First-principles data

Si in place of Ga at the 180° domain wall on (10-10) in wurtzite GaN, the zigzag inversion boundary IDB*, charge +1, one defect per 99 Å² of wall, wall moving held flat / r2SCAN on r2SCAN+rVV10 geometries (remark: not checked against measurements; uncorrected for its images' field, which can attract the wall) / activation energy of the single wall step that crosses the defect, taken in the easier direction 3.797 eV / energy barrier for the domain wall to step through the defect in the harder direction 3.958 eV / overall energy barrier for the domain wall to pass the defect, easier direction 3.797 eV / maximum cumulative energy rise as the domain wall passes the defect, harder direction 3.958 eV
bare Ru(0001), C atom (bonded to H and 2 C, and to Ru of the surface; one of 5 alike) of intact adsorbed benzaldehyde, coverage 0.99 per nm² / PBEsol ΔSCF on r2SCAN+rVV10 geometries (remark: its lab check passed, but had no case like this) / carbon 1s electron binding energy below the Fermi level after calibration against a single experimental peak 284.40 eV
a free-standing (-111) film of 6 cation layers cut from monoclinic (P21/c) HfO2, bare, doped with 1 Nb for Hf and 1 N for O per 44 Å² cell, dopants in the second cation layer / r2SCAN on r2SCAN+rVV10 geometries (remark: not checked against measurements) / solution energy (taking up monoclinic NbON and giving off monoclinic HfO2) 0.389 eV per Nb / doping-induced shift of the dopant-side vacuum level relative to the far-side vacuum level 0.15 eV
Hf₀.₅Zr₀.₅O₂ in the monoclinic P21/c phase with cation-site fractions of 3.12% La and 3.12% Y and a compensating O-site vacancy fraction of 1.56%, cell and ions relaxed to zero stress, single Hf₁₅Zr₁₅LaYO₆₃ SQS cell / GGA-PBEsol / direction-averaged clamped-strain static permittivity 19.8 / minimum principal value of the static relative permittivity tensor at fixed strain 16.6 / second-largest principal static permittivity at constant strain 20.8 / largest principal low-frequency dielectric constant, clamped (fixed strain) 22.0
slab model of the orthorhombic Pca21 ZrO₂ (011) surface (free-standing, 4 cation layers), polar axis along c, clean surfaces, labeled by the as-cut polarization / one-shot HSE06 on r2SCAN+rVV10 orbitals and geometries (remark: not checked against measurements; the film left that phase as it relaxed, and what it became depends on the search; the k-mesh can miss a band edge) / ionization potential of the positively poled surface 7.07 eV / ionization energy of the negative polar surface 7.07 eV / E_ea (positively polarised face) 1.79 eV / EA (negative polar face) 1.79 eV / calculated VBM–CBM gap (counting any surface states) 5.3 eV
polar orthorhombic Hf₀.₅Zr₀.₅O₂ (space group 29) with cation-site Ga at 18.8% and compensating O vacancies on 4.69% of the O sublattice, zero stress, one Hf₁₃Zr₁₃Ga₆O₆₁ SQS supercell, coherent switching path through the t-phase / HSE06 on r2SCAN+rVV10 geometries (remark: not checked against measurements; the tetragonal structure is distorted; the reversed state isn't stable) / ΔE‡ to reach the t phase 7.3 meV per formula unit
gas-phase dissociative electron attachment e⁻ + SeMeCl → SeMe⁻ + Cl / B2GP-PLYP-D3(BJ)//ωB97X-D3(BJ) (remark: not checked against measurements) / thermodynamic threshold (T = 0 K) 0.89 eV
hexagonal CaZn₅ (space group P6/mmm, #191) / GGA-PBEsol (remark: not checked against measurements) / electron-phonon interaction constant lambda 0.420 / λ_tr (∥ a) 0.422 / c-axis transport electron–phonon coupling constant 0.370 / logarithmically averaged phonon energy ħω_log 12.7 meV
reaction AlH(EtCp)* → AlH* + (EtCp)* on Al/Co-terminated CoAl(110) / RPBE//rev-vdW-DF2 (remark: this method puts whole depositions too far uphill) / Δ_rE for separately adsorbed species -0.35 eV
the gas-phase reaction MoOF4 + Si(OH)2(OSiH3)2 → Mo(OSi(OH)(OSiH3)2)(OH)F4, second reactant: a molecular model of a geminal silanol; surface modeled: silica / PW6B95-D3(BJ)//ωB97X-D3(BJ) (remark: not checked against measurements) / heat of reaction ΔH at 298 K 6.7 kJ/mol
gaseous Lu(OH)⁺, doublet, cation of: hydroxolutetium / ωB97X-D3(BJ) / net Hirshfeld charge on the Lu atom 1.17 e / charge on the hydroxy group from Hirshfeld population analysis -0.17 e / Hirshfeld atomic spin population of lutetium 0.98 / unpaired spin population on the hydroxyl ligand from Hirshfeld analysis 0.02
interstitial H at the (112)[1-10] symmetric tilt grain boundary in C11b MoSi2, solute coverage 2.44 atoms/nm² / PBEsol + Landauer transport (remark: the same calculation in r2SCAN missed its lab check on pure metals' clean boundaries; may not be converged; sensitive to the cell, as the crystal has few channels) / Δγ_GB (specific resistance change from the clean GB) -4.1 fΩ m² / ASR (area-specific resistance) 9.64 fΩ m² / 1 − T̄ (T̄ = mean electron transmission probability) 58.2 % / area-normalized Landauer conductance 0.06039 ×10¹⁵ S/m²